Simulation summary

formula & space group & method & result \\
\hline
tetragonal intermetallic Cd2SnPbBi4 & #82 & HISS & mean density of states in a window of roughly ±0.4 eV centred on EF 0.085 states/eV per atom \\
trigonal Re4 S3 Se5 & #156 & rVV10 & mean density of states in a window of roughly ±0.4 eV centred on EF 0.882 states/eV per atom; G_VRH 21.40 GPa; isotropic Young's modulus in the Voigt–Reuss–Hill (VRH) scheme 55.56 GPa; elastic stiffness c11 94.26 GPa; elastic stiffness c12 12.91 GPa; elastic stiffness c13 34.32 GPa \\